Q: What does PET-OMat-S+D3(BJ) (machine-learned potential) give for ordered Ga₀.₇₅Al₀.₂₅As₀.₇₅Sb₀.₂₅ in No. 160?
A: The formation energy is -0.24 eV per atom.

Q: What does HSE06 hybrid DFT give for B₂Al₂PSb₂As in No. 5?
A: The density is 4.463 g/cm³, the mean distance to the nearest neighbour is 2.209 Å, the lattice constant a is 7.517 Å, the lattice constant b is 11.13 Å, the lattice constant c is 5.314 Å and the β of the conventional cell is 134.6 °.

Task: estimate the TASK result for GaAl₅Sb₆ in No. 21.
Answer: theoretical band gap 1.77 eV

Task: estimate the r2SCAN meta-GGA result for Ti₄N₃ in No. 65 ([010] axis strained by -2.25%, remaining dimensions unchanged) (remark: without LO-TO splitting).
Answer: highest zone-center phonon 652 cm⁻¹

Q: What does DFT (PBEsol) give for Pb3SnTe4 in C2/m?
A: The bulk modulus is 45 GPa.

Task: estimate the DFT (PBEsol) result for InAl₂N₃ in No. 44 (under biaxial strain of +1% in the (010) plane).
Answer: volume 12.1 Å³ per atom

Task: estimate the r2SCAN+rVV10 result for Sb₂Se₂Te in No. 160.
Answer: lowest optical phonon at the zone centre (negative if imaginary) 45.48 cm⁻¹

Task: estimate the r2SCAN+D3(BJ) result for In5AlSb6 in R3 (remark: doubtful: it includes the strain energy of another functional's geometry).
Answer: formation energy -0.20 eV per atom

Q: What does r2SCAN meta-GGA give for Ga₂AlAs₃ in No. 119 (+2% (001) biaxial strain, out-of-plane dimension fixed)?
A: The energy relative to the unstrained cell is 8.946 meV/atom and the mean in-plane stress, positive in tension is 3.104 GPa.

Q: What does mTASK give for Ba₃MgO₄ in No. 221?
A: The hole mass (harmonic mean over directions) is 0.839 m_e.

Q: What does rVV10 give for PtCl₃I in No. 12?
A: The volume is 25.5 Å³ per atom.

Task: estimate the SevenNet-l3i5 (machine-learned potential) result for Ti₃HfCN₃ in No. 123.
Answer: formation energy -1.55 eV per atom